Crystal & Symmetry & Case & Method & Remark & Formation energy [eV] \\
\hline
ordered SnS1.5Se0.5 & P3m1 & neutral Kr interstitial, 24-atom cell, from the pure elements & rev-vdW-DF2 & - & 2.75 \\
Y3CuO & Cmcm & neutral O-site vacancy, 30-atom cell, from the pure elements & PBEsol & - & 6.26 \\
Al3B3P4As2 & Cm & neutral As-site vacancy (4-fold site), 48-atom cell, from the pure elements & HSE06 & doubtful: it includes the strain energy of another functional's geometry & 1.46 \\
Ca5Se4Te & I4/m & neutral Ca vacancy (next to 4 Se and 2 Te), 30-atom cell, from the pure elements & PET-OMat-S (machine-learned potential) & - & 5.63 \\
rhombohedral perovskite LaCoO3 & - & neutral La-site vacancy, 40-atom cell, from the pure elements & PBEsol & - & 8.76 \\
InGa4P4As & R3m & neutral As-on-Ga antisite (site 4 of 4), 30-atom cell, from the pure elements & OFR2 & doubtful: it includes the strain energy of another functional's geometry & 2.34 \\
Ti2FeIr & P4/mmm & neutral Fe-on-Ti antisite, 32-atom cell, from the pure elements & PBEsol & - & 1.16 \\
La2YSb2 & P4/mbm & neutral La-site vacancy, 30-atom cell, from the pure elements & HSE06 & doubtful: it includes the strain energy of another functional's geometry & 2.28 \\
La2GeBr2 & P-3m1 & neutral Br-on-La antisite, 35-atom cell, from the pure elements & r2SCAN+D3(BJ) & - & 3.31 \\
ordered Hf0.75Ti0.25O2 & P-43m & neutral interstitial Ti, 24-atom cell, from the pure elements & PBEsol & - & 1.56 \\
WMo3S7Te & Pm & neutral S-site vacancy (site 7 of 7), 24-atom cell, from the pure elements & r2SCAN+D3(BJ) & - & 3.54 \\
Ag4Al3 & Immm & neutral N interstitial, 35-atom cell, Ag-rich & HSE06 & doubtful: it includes the strain energy of another functional's geometry & 0.49 \\
ordered Si0.5Ge0.3Sn0.2 & Imm2 & neutral antisite Si on the Ge sublattice (site 3 of 3), 30-atom cell, from the pure elements & rMS-RPBEl & doubtful: it includes the strain energy of another functional's geometry & 0.03 \\
EuTa2O6 & P4/mmm & neutral Li interstitial, 36-atom cell, from the pure elements & PBEsol & - & -0.59 \\
K2SnSe3 & P-1 & neutral interstitial Sn, 36-atom cell, from the pure elements & r²SCAN & - & 1.05 \\
LiAgCl2 & I-42d & neutral Cl-site vacancy, 32-atom cell, from the pure elements & r²SCAN & - & 3.57 \\